At the DFT-r2SCAN level, Pt3Ac (P63/mmc) shows a root-mean-square Fermi velocity of 3.31 10⁵ m/s, a plasma frequency along a of 2.87 eV, a plasma frequency along b of 2.87 eV and a plasma frequency along c of 2.87 eV.
According to HSE06 with spin-orbit coupling where it matters, at 300 K, CuAu-I ordered In0.5Ga0.5As (P-4m2) has a density-of-states mass of the electrons in HSE06 of 0.04 mₑ.
According to DFT-r2SCAN, the (111) surface of GaCsO2 (Fd-3m) (remark: perhaps lowered by a distortion) has a surface energy of 0.81 J/m².
At the HSE06+D3 level, ordered Cd0.5Zn0.5GeAs2 (I-4) shows a magnetic moment of 0.00 μB per atom.